Computed values

one-shot HSE06 on r²SCAN+rVV10 orbitals and geometries gives a T-phase (P42/nmc) HfO₂ (110) film with 6 layers of metal ions and vacuum on both sides (indices based on a 3.6 × 3.6 × 5.2 Å unit cell, -1.5% in-plane biaxial strain, no adsorbates) (remark: not checked against measurements; it may have no barrier to the lower form; only metastable; the k-mesh can miss a band edge) an ionisation energy (mean of both faces) of 8.50 eV, an electron affinity (mean of both faces) of 3.16 eV and a calculated band gap (counting any surface states) of 5.34 eV.